Simulation summary

[DFT-PBEsol] tetragonal Rh3CuAl2 (P4/mmm), neutral Cu vacancy, 24-atom supercell, referenced to the pure elements: E_f = 1.6 eV
[DFT (r2SCAN)] K3ScH4F2 (P-1): cell volume per atom = 18 A^3/atom
[HSE12s+SOC] rhombohedral LaPtPdIn (R3m), (11-20) surface plane, slab thickness = 4.6 Å: workfunction = 3.8 eV
[MACE-MPA-0 (machine-learned potential)] hexagonal Gd3CoAlS7 (P63), neutral S vacancy (site 3 of 3), 24-atom supercell, referenced to the pure elements: E_f = 2.1 eV
[MACE-MPA-0 (machine-learned potential)] monoclinic LuAlTa2O8 (P2): Debye characteristic temperature from elastic data = 409.6 K
[DFT (r2SCAN)] tetragonal Y2SiS (I41/amd): elastic stiffness c33 = 179.3 GPa, elastic stiffness c44 = 39.66 GPa, ν (Hill average) = 0.218, longitudinal sound speed in the polycrystalline material = 5.969 km/s, isotropic aggregate V_S = 3.585 km/s, Debye characteristic temperature from elastic data = 413.5 K
[LDA (VWN)] In3Sn (Pm-3m) (remark: doubtful): density of electronic states g(E) within roughly 0.2 eV on either side of the Fermi level = 0.396 states/eV per atom, mean Fermi speed = 11.52 10⁵ m/s
[rev-vdW-DF2] tetragonal TiV5W2 (I4/mmm): density of electronic states g(E) within roughly 0.4 eV on either side of the Fermi level = 1.411 states/eV per atom
[hybrid DFT (HSE06)] Ti2CoGa (P4/mmm), (110) surface, 5.9 Å film: calculated bandgap = 0.0 eV
[DFT (r2SCAN)] tetragonal BaPb3Ti2Nb2O12 (I4mm): ΔH_f = -2.6 eV/atom
[DFT (r2SCAN)] chalcopyrite CuGaTe2, Zn replacing Ga, sublattice concentration 1/8: energy of substitution = 0.0 eV
[DFT-PBEsol] tetragonal Sr2Sc2Bi2S (I4/mmm), (100) surface plane, slab thickness = 4.9 Å: workfunction = 2.6 eV
[PET-OMat-S (machine-learned potential)] Ca3LaPt8 (P3m1), neutral Ca vacancy (next to 4 Ca and 12 Pt), 36-atom cell, from the pure elements: E_f = 2.3 eV
[DFT (LDA)] CrNbF6 (P4/mmm): magnetic moment per atom = 0.3 μB per atom
[r²SCAN+rVV10] trigonal Fe5Co (P-3m1), Zn replacing Co, 25% Zn doping: density of electronic states g(E) within roughly 0.4 eV on either side of the Fermi level = 0.982 states/eV per atom, near-E_F spin polarization = -72.39 %, total spin moment per cell = 60.07 μB, maximum local spin moment = 2.833 μB
[r²SCAN+D3(BJ)-ATM] hexagonal Zr2Sn (P63/mmc), (10-10) surface plane, slab thickness = 8.7 Å: workfunction = 4.0 eV
[hybrid DFT (HSE06)] monoclinic Ti8Ir2Ga (C2/m), (100) surface plane, slab thickness = 11.3 Å: calculated bandgap = 0.0 eV
[SCAN+rVV10] rhombohedral Mg2Cd3S3Te2 (R3m): directional harmonic mean hole mass ⟨1/m_h*⟩⁻¹ = 0.333 m_e
[hybrid DFT (HSE06)] orthorhombic Ta2CN (Cmc21), (110) surface plane, slab thickness = 12.4 Å: calculated bandgap = 0.0 eV
[optB86b-vdW] orthorhombic Mg2YAu (Cmcm), (110) surface plane, slab thickness = 12.1 Å: density of electronic states g(E) within roughly 0.2 eV on either side of the Fermi level = 0.700 states/eV per atom
[rev-vdW-DF2] orthorhombic Y3AlInN5 (Imm2): calculated bandgap = 0.9 eV
[DFT-PBEsol] hexagonal Ta6CrAlC4 (P-6m2), neutral Cr vacancy, 48-atom supercell: density of electronic states g(E) within roughly 0.4 eV on either side of the Fermi level = 0.361 states/eV per atom, near-E_F spin polarization = -3.14 %, total spin moment per cell = 1.608 μB, maximum local spin moment = 0.593 μB
[DFT (r2SCAN)] quadruple perovskite SrFe4Cu3O12 (Im-3) (remark: doubtful): density of electronic states g(E) within roughly 0.4 eV on either side of the Fermi level = 0.240 states/eV per atom, near-E_F spin polarization = 13.15 %, maximum local spin moment = 3.271 μB
[hybrid DFT (HSE06)] IrB (P63/mmc): density of electronic states g(E) within roughly 0.4 eV on either side of the Fermi level = 0.106 states/eV per atom